When hexagonal BiSF (P6₃mc) is calculated with DFT (r2SCAN), the electron mass (in the ab plane) is 0.40 m_e and the electron mass (along c) is 3.9 m_e.

When triclinic C₂₄H₂₂O₁₂P₄Rb₂ (P-1) is calculated with r2SCAN+rVV10, the electron mass (at 7° from a) is 4.1 m_e, the electron mass (at 10° from the normal to the ac plane) is 21 m_e and the electron mass (at 6° from the normal to the ab plane) is 42 m_e.

When orthorhombic K₃TaSe₄ (Pnma) is calculated with r2SCAN+rVV10, the electron mass (along a) is 1.9 m_e, the electron mass (along c) is 2.5 m_e and the electron mass (along b) is 3.4 m_e.

When orthorhombic SrCa₂H₆ (Immm) is calculated with DFT (r2SCAN), the electron mass (along b) is 0.54 m_e, the electron mass (along c) is 0.55 m_e and the electron mass (along a) is 0.56 m_e.

We ran r2SCAN+U on tetragonal MgMnFeO₄ (P4₁22) and found that its electron mass (in the ab plane) is 1.7 m_e and its electron mass (along c) is 11 m_e.

When rhombohedral CaPd(CO₃)₂ (R-3) is calculated with DFT (r2SCAN), the electron mass (in the ab plane) is 12 m_e.

We ran r2SCAN+rVV10 on triclinic K₂VTe₃ (P-1) and found that its electron mass (at 4° from b) is 2.8 m_e and its electron mass (at 5° from [10−1]) is 8.2 m_e.

We ran DFT (r2SCAN) on trigonal Ba₃PdSn₂O₉ (P-3m1) and found that its electron mass (in the ab plane) is 0.44 m_e and its electron mass (along c) is 0.53 m_e.

We ran r2SCAN+U+rVV10 on monoclinic VICl (C2/m) and found that its electron mass (along b) is 1.4 m_e, its electron mass (at 18° from the normal to the ab plane) is 5.3 m_e and its electron mass (at 18° from a) is 5.6 m_e.

We ran r2SCAN+rVV10 on triclinic Sr₂InS₄ (P-1) and found that its electron mass (along a) is 0.29 m_e, its electron mass (at 12° from [01−1]) is 8.0 m_e and its electron mass (at 4° from [011]) is 11 m_e.

When FrBrCl (I4/mmm) is calculated with r2SCAN+rVV10, the electron mass (in the ab plane) is 7.4 m_e and the electron mass (along c) is 0.77 m_e.

We ran r2SCAN+rVV10 on Cs2P3Se6 (P21/c) and found that its electron mass (at 13° from the normal to the ab plane) is 1.2 m_e and its electron mass (across that direction) is 0.43 m_e.